[r2SCAN+rVV10] beta-selenious anhydride, Ag dopant on a Se site (AgSe) (site 2 of 2), 1-in-8 replacement: average distance from the dopant site to its 3 nearest neighbors = 2.143 Å, relative variation of the volume per atom = 10.47 %
[r²SCAN] Ba3Ca, (110) film, about 14 Å thick, with Eu for the outermost Ba: vacuum work function = 2.7 eV